Compound  Space group  System  Functional  Remark  Result
F2 H1 K1  I4/mcm  +1.2% biaxial strain in the (110) plane  PBE  -  energy relative to the unstrained cell 0.736 meV/atom; mean in-plane stress, positive in tension 0.666 GPa
BAl3As4  Amm2  +3% biaxial strain in the (100) plane, other dimensions held  PET-OMat-S+D3(BJ) (machine-learned potential)  -  energy relative to the unstrained cell 22.42 meV/atom; mean in-plane stress, positive in tension 5.464 GPa
rutile GeO2  P42/mnm  +1.5% biaxial strain in the (001) plane  PBEsol+D3(BJ)  -  energy relative to the unstrained cell 4.705 meV/atom; mean in-plane stress, positive in tension 5.534 GPa
ZnAl₂O₄ spinel  -  -2.4% biaxial strain in the (001) plane, other dimensions held  PBE  doubtful  energy relative to the unstrained cell 16.25 meV/atom